First-principles data

- Br6 Sr1 Th1 [Pmma], two-dimensional structure, 1 layer: r2SCAN+D3(BJ) energy of cleavage 0.23 J/m2
- cobaltic chloride [P-31m], two-dimensional structure, 4 layers: r2SCAN+rVV10 energy of cleavage 0.23 J/m2
- I2 O1 Th1 [R3m], two-dimensional structure, 2 layers: r2SCAN+D3(BJ) energy of cleavage 0.26 J/m2
- Hf3 Sc1 Te8 [C2/m], two-dimensional structure, 1 layer: r2SCAN+D3(BJ) energy of cleavage 0.33 J/m2
- Zr2Se3Te [Cc], sheet, 1 layer: HSE06+D3 energy of cleavage 0.21 J/m2
- Al2Te5 [C2/m], sheet, 1 layer: HSE06+D3 energy of cleavage 0.19 J/m2
- Hf2 S5 Se1 Ti1 [Cm], two-dimensional structure, 2 layers: r2SCAN+rVV10 energy of cleavage 0.33 J/m2
- CaThI6 [C2/m], sheet, 1 layer: rVV10 energy of cleavage 0.26 J/m2